Calculated properties

When C₆H₁₂O (space group Pc) is calculated with r2SCAN+rVV10, the lattice energy UL is 87.7 kJ/mol.